Computed values

At the PBEsol level, BaNb2O6 (barium metaniobate) [#12] shows an isotropic shear modulus μ (Hill approximation) of 40.58 GPa, a VRH-averaged elastic modulus E of 105.6 GPa, a polycrystalline Poisson's ratio ν (Hill average) of 0.301, a polycrystalline P-wave velocity of 5.336 km/s and a transverse sound velocity vt of the polycrystalline aggregate of 2.845 km/s. At the PET-OMat-S (machine-learned potential) level, Ba2SbAs3Bi2 [#1] shows an isotropic shear modulus μ (Hill approximation) of 10.86 GPa, a VRH-averaged elastic modulus E of 28.45 GPa, a maximum zone-centre vibrational frequency of the computational cell of 210.9 cm⁻¹, an energy of mixing ΔE_mix (reference states: BaAs2Bi and BaSb2Bi, both in space group C2/m) of 2.506 meV atom⁻¹, a polycrystalline Poisson's ratio ν (Hill average) of 0.310 and a polycrystalline P-wave velocity of 2.506 km/s. At the MACE-MPA-0 (machine-learned potential) level, RbTaO3 (rubidium tantalate) [#148] shows an isotropic shear modulus μ (Hill approximation) of 30.11 GPa, a VRH-averaged elastic modulus E of 77.64 GPa, an elastic stiffness constant C11 of 177.1 GPa, an elastic stiffness constant C12 of 90.00 GPa, an elastic stiffness constant C13 of 20.95 GPa and an elastic stiffness constant C33 of 56.35 GPa. At the SevenNet-l3i5 (machine-learned potential) level, CdTl4Sb4Se [R3m] shows an isotropic shear modulus μ (Hill approximation) of 7.60 GPa, a VRH-averaged elastic modulus E of 21.20 GPa, an elastic stiffness constant C11 of 42.95 GPa, an elastic stiffness constant C12 of 28.59 GPa, an elastic stiffness constant C13 of 27.53 GPa and an elastic stiffness constant C33 of 50.50 GPa. At the MACE-MPA-0+D3(BJ) (machine-learned potential) level, Hf2NiS4 [#8] shows an isotropic shear modulus μ (Hill approximation) of 45.30 GPa, a VRH-averaged elastic modulus E of 117.1 GPa, a maximum zone-centre vibrational frequency of the computational cell of 396.3 cm⁻¹, a polycrystalline Poisson's ratio ν (Hill average) of 0.293, a polycrystalline P-wave velocity of 4.689 km/s and a transverse sound velocity vt of the polycrystalline aggregate of 2.538 km/s. According to rVV10, ZnAl2SnO6 [#164] has an isotropic shear modulus μ (Hill approximation) of 55.30 GPa, a VRH-averaged elastic modulus E of 138.5 GPa, an elastic stiffness constant C11 of 275.9 GPa, an elastic stiffness constant C12 of 106.0 GPa, an elastic stiffness constant C13 of 54.68 GPa and an elastic stiffness constant C33 of 71.22 GPa. At the PET-MAD-S 1.6 (machine-learned potential) level, Al2BiSe [#166] shows an isotropic shear modulus μ (Hill approximation) of 27.08 GPa, a VRH-averaged elastic modulus E of 71.29 GPa, an elastic stiffness constant C11 of 94.62 GPa, an elastic stiffness constant C12 of 50.24 GPa, an elastic stiffness constant C13 of 47.70 GPa and an elastic stiffness constant C33 of 101.6 GPa. At the PET-MAD-S 1.6 (machine-learned potential) level, Be2Mg2STe3 [#25] shows an isotropic shear modulus μ (Hill approximation) of 23.95 GPa, a VRH-averaged elastic modulus E of 61.62 GPa, a polycrystalline Poisson's ratio ν (Hill average) of 0.287, a polycrystalline P-wave velocity of 4.490 km/s, a transverse sound velocity vt of the polycrystalline aggregate of 2.456 km/s and an elastic-constant Debye temperature TD of 278.2 K. At the PBEsol level, Ba4Hf3SnO12 [#123] shows an isotropic shear modulus μ (Hill approximation) of 103.5 GPa, a VRH-averaged elastic modulus E of 256.9 GPa, a polycrystalline Poisson's ratio ν (Hill average) of 0.241, a polycrystalline P-wave velocity of 6.113 km/s and a transverse sound velocity vt of the polycrystalline aggregate of 3.572 km/s. At the PET-OMat-S (machine-learned potential) level, V2W3CN4 [#156] shows an isotropic shear modulus μ (Hill approximation) of 209.5 GPa, a VRH-averaged elastic modulus E of 523.5 GPa, an elastic stiffness constant C11 of 636.6 GPa, an elastic stiffness constant C12 of 185.6 GPa, an elastic stiffness constant C13 of 181.5 GPa and an elastic stiffness constant C33 of 774.8 GPa. According to SevenNet-0 (machine-learned potential), Co3IrSb4Te4 [#146] has an isotropic shear modulus μ (Hill approximation) of 31.11 GPa, a VRH-averaged elastic modulus E of 84.94 GPa, a maximum zone-centre vibrational frequency of the computational cell of 166.9 cm⁻¹, an energy of mixing ΔE_mix (reference states: IrSbTe and CoSbTe, both in space group P213) of -0.632 meV atom⁻¹, a polycrystalline Poisson's ratio ν (Hill average) of 0.365 and a polycrystalline P-wave velocity of 4.062 km/s. At the PET-OMat-S (machine-learned potential) level, In5As4Sb [#82] shows an isotropic shear modulus μ (Hill approximation) of 23.59 GPa, a VRH-averaged elastic modulus E of 60.39 GPa, an elastic stiffness constant C11 of 72.18 GPa, an elastic stiffness constant C12 of 29.62 GPa, an elastic stiffness constant C13 of 35.45 GPa and an elastic stiffness constant C33 of 65.77 GPa.